Simulation summary

C4 Mo3 Ti1 in R3̄m, No. 166 by r2SCAN -> incompressibility 337 GPa